Computed values

When UAuCu4 (No. 216) (+1.6% uniaxial strain along [001]) is calculated with PBEsol (remark: not the ground state), the near-Fermi-level density of states (DOS, window half-width ≈ 0.2 eV) is 1.806 states/eV per atom, the spin polarization P close to the Fermi level is 80.37 %, the strain-induced change in total energy is 1.259 meV/atom and the uniaxial stress (tension positive) is 1.923 GPa.